Calculated properties

Nb2V3Ru in No. 65 | PBEsol | R at 589 nm: 61.88 % | 193 nm refractive index: 0.917 | Im(ñ) at 193 nm: 2.516
chalcopyrite CdGeAs2 in I-42d | PBEsol | R at 589 nm: 39.42 % | 589 nm refractive index: 3.471 | Im(ñ) at 589 nm: 1.711 | 193 nm refractive index: 1.152 | Im(ñ) at 193 nm: 2.346; vs measured: refractive index 3.4 (single crystal, 298 K, zero-frequency limit, electronic part only)
Zn4SbP3I4 in No. 8 | rev-vdW-DF2 | R at 589 nm: 27.08 % | 589 nm refractive index: 3.140 | Im(ñ) at 589 nm: 0.294 | 193 nm refractive index: 1.605 | Im(ñ) at 193 nm: 1.750
TiNi2Al in Fm-3m | PBEsol | R at 589 nm: 48.55 % | 589 nm refractive index: 3.844 | Im(ñ) at 589 nm: 2.534 | 193 nm refractive index: 1.512 | Im(ñ) at 193 nm: 1.819
ordered Co6Hf0.5Ti0.5Si4 in No. 187 | r2SCAN | R at 589 nm: 49.14 % | 589 nm refractive index: 3.279 | Im(ñ) at 589 nm: 2.735 | 193 nm refractive index: 2.110 | Im(ñ) at 193 nm: 2.123
HgTe in No. 216, substitutional Sb impurity at the Hg site, with 25% antimony | r2SCAN | R at 589 nm: 39.63 % | Im(ñ) at 193 nm: 1.757
CoRhNi4Si6 in I4/mmm | WC | R at 589 nm: 52.59 % | 589 nm refractive index: 2.594 | Im(ñ) at 589 nm: 2.995 | 193 nm refractive index: 2.740 | Im(ñ) at 193 nm: 3.490
ZnPb3Se4 in No. 221 | optB88-vdW | R at 589 nm: 51.43 % | 589 nm refractive index: 4.540 | Im(ñ) at 589 nm: 2.588 | 193 nm refractive index: 0.990 | Im(ñ) at 193 nm: 1.479
MgZrPdIn in No. 216 | r2SCAN+rVV10 | R at 589 nm: 43.04 % | 589 nm refractive index: 2.519 | Im(ñ) at 589 nm: 2.303 | 193 nm refractive index: 1.409 | Im(ñ) at 193 nm: 2.296
Ca3CoMnO6 in No. 167 | r2SCAN | R at 589 nm: 19.82 % | 589 nm refractive index: 2.583 | Im(ñ) at 589 nm: 0.222 | 193 nm refractive index: 1.917 | Im(ñ) at 193 nm: 0.975
ordered MgSc2Sn0.5Si1.5 in No. 38 | r2SCAN | R at 589 nm: 52.62 % | 589 nm refractive index: 3.224 | Im(ñ) at 589 nm: 3.062 | 193 nm refractive index: 1.397 | Im(ñ) at 193 nm: 2.391
AgCl4 in No. 12 | SOGGA11 | R at 589 nm: 9.615 % | 589 nm refractive index: 1.516 | Im(ñ) at 589 nm: 0.616 | 193 nm refractive index: 1.906 | Im(ñ) at 193 nm: 0.033
Hf3Zr3CoAlIn in No. 174 | r2SCAN | R at 589 nm: 52.33 % | 589 nm refractive index: 3.184 | Im(ñ) at 589 nm: 3.035 | 193 nm refractive index: 1.362 | Im(ñ) at 193 nm: 1.974
VS in No. 62 | SCAN | R at 589 nm: 51.78 % | 589 nm refractive index: 3.201 | Im(ñ) at 589 nm: 2.985 | 193 nm refractive index: 2.300 | Im(ñ) at 193 nm: 1.774
IrPb4 in No. 125 | LAK | R at 589 nm: 55.61 % | 589 nm refractive index: 2.866 | Im(ñ) at 589 nm: 3.299 | 193 nm refractive index: 0.770 | Im(ñ) at 193 nm: 1.999
CoNi2Si3 in No. 123 | r2SCAN | R at 589 nm: 53.57 % | 589 nm refractive index: 2.533 | Im(ñ) at 589 nm: 3.056 | 193 nm refractive index: 3.801 | Im(ñ) at 193 nm: 2.521
Ti4P5 in I4/m | MS-B86bl | R at 589 nm: 49.20 % | 589 nm refractive index: 3.521 | Im(ñ) at 589 nm: 2.699 | 193 nm refractive index: 1.548 | Im(ñ) at 193 nm: 1.884
MgZn5B2N6 in I4/mmm | r2SCAN | R at 589 nm: 16.32 % | 589 nm refractive index: 2.350 | Im(ñ) at 589 nm: 0.096 | 193 nm refractive index: 2.374 | Im(ñ) at 193 nm: 1.314
Mg4HfZr3Rh4Ga4 in P-43m | rSCAN (remark: doubtful: the k-mesh, or the interpolation on it, may be too coarse) | R at 589 nm: 44.65 % | 589 nm refractive index: 3.050 | Im(ñ) at 589 nm: 2.374
CdHgS2 in P4/mmm | mTASK | R at 589 nm: 23.20 % | 589 nm refractive index: 2.842 | Im(ñ) at 589 nm: 0.199 | 193 nm refractive index: 1.382 | Im(ñ) at 193 nm: 2.022
ordered SnGe0.5Si1.5C in No. 6 | r2SCAN | R at 589 nm: 40.60 % | 589 nm refractive index: 4.198 | Im(ñ) at 589 nm: 1.119 | 193 nm refractive index: 1.232 | Im(ñ) at 193 nm: 2.676
L12-ordered AgCu3 | OFR2 | R at 589 nm: 64.99 % | 589 nm refractive index: 1.204 | Im(ñ) at 589 nm: 2.984 | 193 nm refractive index: 1.132 | Im(ñ) at 193 nm: 1.383
Ra2Na3AgSi2S8 in No. 3 | HSE06 | R at 589 nm: 14.71 % | 589 nm refractive index: 2.244 | Im(ñ) at 589 nm: 0.000 | 193 nm refractive index: 2.666 | Im(ñ) at 193 nm: 1.541
Sc3RhNi2Si2Ge in No. 6 | r2SCAN | R at 589 nm: 45.99 % | 589 nm refractive index: 3.312 | Im(ñ) at 589 nm: 2.437 | 193 nm refractive index: 1.737 | Im(ñ) at 193 nm: 2.017